ωB97X-D3(BJ) gives the reactant complex of the gas-phase protolysis Nb(N(CH3)2)5 + CH3CH(CH3)OH → Nb(CH3CH(CH3)O)(N(CH3)2)4 + HN(CH3)2 (singlet) a H-N distance (bond that the reaction forms) of 2.55 Å and a H-N Mayer bond order (bond that the reaction forms) of 0.00.
ωB97X-D3(BJ) predicts that the reactant complex of the gas-phase protolysis Ir(Me-amd)(CO)2 + CH3OH → Ir(CH3O)(CO)2 + HMe-amd (singlet; HMe-amd: N,N'-dimethylacetamidine, Me-amd: N,N'-dimethylacetamidinate) has a H-N distance (bond that the reaction forms) of 2.75 Å and a H-N Mayer bond order (bond that the reaction forms) of 0.00.